First-principles data

Formula  Space group  Case  Method  Result
ordered ZnS₀.₄Se₀.₂Te₀.₄(100)  No. 119  6.1 Å film  HSE06  calculated lowest direct bandgap 2.142 eV
YMoN3  Ama2  (010) surface, 14.4 Å film  HSE06  surface energy 0.9 J m-2